Simulation summary

Q: What does DFT (r2SCAN) give for Sc3AsS2 [#71]?
A: The root mean square electron velocity on the Fermi surface is 0.67 ×10⁶ m/s, the ω_log is 21 meV, the ħω̄_2 is 24 meV, the λ⟨ω²⟩ is 240 meV², the λ-weighted median phonon energy is 20 meV and the energy of the highest-frequency phonon mode is 38 meV.

Task: estimate the DFT (r2SCAN) result for body-centered cubic Nb.
Answer: root mean square electron velocity on the Fermi surface 0.65 ×10⁶ m/s, ω_log 11 meV, ħω̄_2 15 meV, λ⟨ω²⟩ 370 meV², λ-weighted median phonon energy 15 meV and energy of the highest-frequency phonon mode 27 meV

Task: estimate the PBEsol + spin-orbit coupling result for SrZnSn intermetallic [#194].
Answer: root mean square electron velocity on the Fermi surface 0.38 ×10⁶ m/s, D(E_F) including both spins 0.20 per eV per atom, electron-phonon coupling parameter λ_ep 0.21, λ_tr 0.23, phonon energy at 50% of the integrated transport EPC strength λ_tr 9.0 meV and phonon energy at which the cumulative resistivity at 77 K reaches 50% of its total 8.8 meV

Task: estimate the DFT (r2SCAN) result for zirconium copper silicide (Zr3Cu4Si4) [#71].
Answer: root mean square electron velocity on the Fermi surface 0.40 ×10⁶ m/s, ω_log 16 meV, ħω̄_2 22 meV, λ⟨ω²⟩ 230 meV², λ-weighted median phonon energy 17 meV and energy of the highest-frequency phonon mode 50 meV

Q: What does DFT (r2SCAN) give for samarium ruthenium germanide (Sm3Ru2Ge4) [#12]?
A: The root mean square electron velocity on the Fermi surface is 0.38 ×10⁶ m/s, the ω_log is 13 meV, the ħω̄_2 is 16 meV, the λ⟨ω²⟩ is 110 meV², the λ-weighted median phonon energy is 13 meV and the energy of the highest-frequency phonon mode is 34 meV.

Task: estimate the DFT (r2SCAN) result for LiRhIn2 intermetallic [#225].
Answer: root mean square electron velocity on the Fermi surface 0.97 ×10⁶ m/s, ω_log 12 meV, ħω̄_2 16 meV, λ⟨ω²⟩ 96 meV², λ-weighted median phonon energy 11 meV and energy of the highest-frequency phonon mode 43 meV

Q: What does PBEsol + spin-orbit coupling give for Hf2RhAu3 intermetallic [#99]?
A: The root mean square electron velocity on the Fermi surface is 0.39 ×10⁶ m/s, the ω_log is 7.3 meV, the ħω̄_2 is 10 meV, the λ⟨ω²⟩ is 55 meV², the λ-weighted median phonon energy is 8.0 meV and the energy of the highest-frequency phonon mode is 23 meV.

Task: estimate the PBEsol + spin-orbit coupling result for LaYPd4Sn2 [P-6m2].
Answer: root mean square electron velocity on the Fermi surface 0.56 ×10⁶ m/s, ω_log 10 meV, ħω̄_2 12 meV, λ⟨ω²⟩ 58 meV², λ-weighted median phonon energy 10 meV and energy of the highest-frequency phonon mode 24 meV